DFT results

| Compound | Symmetry | Case | Theory | Remark | Result |
|---|---|---|---|---|---|
| Sr3Hf2ZrO9 | P4/mmm | +3% biaxial strain in the (001) plane, other dimensions held | SevenNet-l3i5 (machine-learned potential) | - | energy relative to the unstrained cell 30.09 meV/atom; mean in-plane stress, positive in tension 10.36 GPa |
| tetragonal Ag$_9$AuIn$_2$ | P4/mmm | biaxial ε$_∥$ = +1.2%, (100) plane | MACE-MPA-0 (machine-learned potential) | - | energy relative to the unstrained cell 0.890 meV/atom; mean in-plane stress, positive in tension 0.607 GPa |
| Ta2CN | P-6m2 | -1.2% uniaxial strain along [0001] | SevenNet-0 (machine-learned potential) | - | energy relative to the unstrained cell 2.707 meV/atom; uniaxial stress, positive in tension -6.447 GPa |
| GaAlO3 | R-3 | -1.2% biaxial strain in the (10-10) plane | GGA-PBE | - | energy relative to the unstrained cell 3.472 meV/atom; mean in-plane stress, positive in tension -4.837 GPa |
| TiO2 | Pnma | +2% biaxial strain in the (010) plane, other dimensions held | Buckingham (force field) | doubtful: it relaxed to a cell whose proportions differ from the given one's by over 8% | energy relative to the unstrained cell 9.393 meV/atom; mean in-plane stress, positive in tension 4.532 GPa |
| rhombohedral Bi$_2$SeTe$_2$ | R$\bar{3}$m | biaxial ε$_∥$ = -3%, (0001) plane | PET-OMat-S+D3(BJ) (machine-learned potential) | - | energy relative to the unstrained cell 9.052 meV/atom; mean in-plane stress, positive in tension -1.550 GPa |
| CoNiSi4 | R-3m | -2% biaxial strain in the (10-10) plane | GFN1-xTB (tight binding) | - | energy relative to the unstrained cell 4.239 meV/atom; mean in-plane stress, positive in tension -2.743 GPa |
| tetragonal FePt$_3$ | P4/mmm | biaxial ε$_∥$ = +1%, (001) plane | SevenNet-l3i5 (machine-learned potential) | - | energy relative to the unstrained cell 2.964 meV/atom; mean in-plane stress, positive in tension 3.118 GPa |
| monoclinic ZrO2 | P21/c | +3.6% shear strain between [010] and [001] | GGA-PBE | - | energy relative to the unstrained cell 3.761 meV/atom; shear stress 2.750 GPa |
| orthorhombic lithium metaniobate (LiNbO$_3$) | Pna2$_1$ | biaxial ε$_∥$ = -1.2%, (001) plane | GGA-PBEsol | - | energy relative to the unstrained cell 2.738 meV/atom; mean in-plane stress, positive in tension -3.035 GPa |
| W3MoSe4Te4 | Pmm2 | -3% uniaxial strain along [001], other dimensions held | PBE+D3(BJ) | - | energy relative to the unstrained cell 11.04 meV/atom; uniaxial stress, positive in tension -5.337 GPa |
| orthorhombic AuITe$_2$ | Pmma | (010) plane strained biaxially by +3%, remaining dimensions unchanged | GGA-PBEsol | - | energy relative to the unstrained cell 11.65 meV/atom; mean in-plane stress, positive in tension 1.955 GPa |
| Tl2LiInCl6 | P-3m1 | +1% uniaxial strain along [0001] | PET-OMat-S (machine-learned potential) | - | energy relative to the unstrained cell 0.247 meV/atom; uniaxial stress, positive in tension 0.283 GPa |
| orthorhombic N$_5$Nb$_2$TaZr$_2$ | Imm2 | +2% axial strain in the [100] direction | SevenNet-l3i5 (machine-learned potential) | - | energy relative to the unstrained cell 2.834 meV/atom; uniaxial stress, positive in tension 3.977 GPa |
| monoclinic barium metatitanate (BaTiO$_3$) | Pm | (001) plane strained biaxially by +1.5%, remaining dimensions unchanged | rigid-ion Morse (force field) | doubtful | energy relative to the unstrained cell 6.127 meV/atom; mean in-plane stress, positive in tension 4.895 GPa |
| Ni2GeSi | Pmc21 | -1.2% uniaxial strain along [100] | r²SCAN | doubtful: it includes the strain energy of another functional's geometry | energy relative to the unstrained cell 0.496 meV/atom |
| gallium monoselenide (GaSe) | - | two-dimensional crystal, -0.8% in-plane biaxial strain | GGA-PBEsol | - | energy relative to the unstrained cell 1.405 meV/atom; mean in-plane stress, positive in tension -0.785 N/m |
| trigonal Ga$_3$In$_2$N$_6$Y | P3m1 | biaxial ε$_∥$ = +0.75%, (0001) plane | GGA-PBEsol | - | energy relative to the unstrained cell 1.155 meV/atom; mean in-plane stress, positive in tension 1.912 GPa |
| rhombohedral LiNaNb$_2$O$_6$ | R3 | sheared by +2.25% between the [0001] and [1$\bar{1}$00] axes | GGA-PBE | - | energy relative to the unstrained cell 0.566 meV/atom; shear stress 0.693 GPa |
| monoclinic InS$_2$Se$_2$Ta | Pm | biaxial ε$_∥$ = +0.5%, (100) plane | DFT-LDA | - | energy relative to the unstrained cell 0.233 meV/atom; mean in-plane stress, positive in tension 0.390 GPa |
| tetragonal BaBiNaO$_6$Zr | P4/nmm | -1.5% axial strain in the [110] direction | MACE-MPA-0 (machine-learned potential) | - | energy relative to the unstrained cell 2.750 meV/atom; uniaxial stress, positive in tension -3.944 GPa |
| tetragonal Ba$_2$FeMnO$_6$ | P4/mmm | (001) plane strained biaxially by +3%, remaining dimensions unchanged | GGA-PBEsol | doubtful | energy relative to the unstrained cell 22.58 meV/atom |
| orthorhombic CoGeNiSi | Pmc2$_1$ | uniaxially strained by -3% along [001], zero transverse strain | GGA-PBEsol | doubtful | energy relative to the unstrained cell 11.19 meV/atom |
| trigonal HfN$_3$TaTi | P$\bar{3}$m1 | biaxial ε$_∥$ = -0.75%, (0001) plane | DFT-LDA | doubtful | energy relative to the unstrained cell 1.828 meV/atom |